Simulation summary

compound & symmetry & theory & elastic stiffness coefficient c$_{13}$ [GPa] & elastic stiffness coefficient c$_{33}$ [GPa] & elastic stiffness coefficient c$_{44}$ [GPa] & direction-averaged ω$_{p}$ [eV] & intraband plasma energy for polarisation parallel to the basal plane [eV] & ω$_{p}$ ∥ c [eV] \\
\hline
Sb1 Sc2 Se1 & R3m, no. 160 & DFT-PBEsol & 56.04 & 147.8 & 50.83 & 2.892 & 3.267 & 1.932 \\